DFT results

r²SCAN gives the S-decorated Σ9 (114)[11̄0] symmetric tilt grain boundary in fcc Cu (0.92 solute atoms per nm²) (remark: this method missed its lab check; a lower structure may exist) a strongest-binding-site segregation energy, relative to the most stable site in bulk Cu (negative if bound) of -0.51 eV.